We ran LDA on a (110) slab of TiO2 (titania) (t ≈ 10 Å, outermost O atoms replaced with S) and found that its magnetic moment is 0.0 μB/atom.
We ran PBE on CeB6 (cerium hexaboride) (Pm-3m) and found that its magnetic moment is 0.1 μB/atom.